First-principles data

Crystal	Symmetry	System	Theory	Result
GeSc4Se7	P-3m1	+2.25% uniaxial strain along [11-20]	rev-vdW-DF2	theoretical smallest direct gap 1.258 eV
Ag2YGaGeO6	C2	on the lattice of Ag2InGaGeO6	DFT (LDA)	theoretical smallest direct gap 1.505 eV
BiMoN3	Ama2	+2% uniaxial strain along [100], other dimensions held	DFT-HSE06	theoretical smallest direct gap 1.870 eV; energy relative to the unstrained cell 4.886 meV/atom; uniaxial stress, positive in tension 5.377 GPa
Hf2ZrGeO8	I-42m	-	DFT-HSE06	theoretical smallest direct gap 6.146 eV